First-principles data

Q: What does HISS give for O vacancy in the vicinity of the a-HfO2/a-La2O3 interface (z = 4.3 Å into a-HfO2 (z = 0 at interface 1), bonding neighbors: 3 Hf) (remark: one site in one model; shallow levels aren't counted; a nearby site is lower; a lower state of another sort isn't counted; includes a wider rearrangement of the stack; a lower structure may be missing)?
A: The equilibrium charge state for EF = E_VBM of a-La2O3 is 2 e and the stable charge state at the CBM of amorphous La2O3 is 0.00 e.

Task: estimate the r2SCAN result for an O vacancy with added 2 H near the interface of amorphous La2O3 on amorphous SiO2 (6.0 Å into the amorphous SiO2 from interface 1) (remark: one site in one model; shallow levels aren't counted; the passivant doesn't stay bonded at the defect; includes a wider rearrangement of the stack).
Answer: equilibrium charge state for EF = E_VBM of a-La2O3 4 e and stable charge state at the CBM of amorphous La2O3 0.00 e